First-principles data

Calculations on the reaction MoOF3* + H2 → MoHOF2* + HF on hydroxylated monoclinic ZrO2(-111) (4.5 bridging OH per nm²) bearing the product of O-H* + MoOF4 → O-MoOF3* + HF (simulation cell cross-section 1.33 nm²) with r2SCAN+rVV10 (remark: the saddle may be that of another motion) yield a Bader partial charge on the reacting Zr atom in the transition-state structure of 2.65 e, a Bader partial charge on the reacting Mo atom in the transition-state structure of 2.71 e and a Bader partial charge on the reacting F atom in the transition-state structure of -0.75 e. With r2SCAN+rVV10, we obtain for the reaction O-H* + ZrCl4 → O-ZrCl3* + HCl at a full inhibitor layer of (dimethylamino)trimethylsilane (bound by SiMe3(NMe2) + H* → SiC3H9* + C2H7N; 2.5 per nm²), less one molecule per cell, on OH-terminated amorphous HfO2 (6.7 OH nm⁻²) (simulation cell cross-section 1.19 nm²) (remark: one patch of a glass that a learned potential made) a Bader partial charge on the reacting Zr atom in the transition-state structure of 2.53 e and a Bader partial charge on the reacting Cl atom in the transition-state structure of -0.71 e.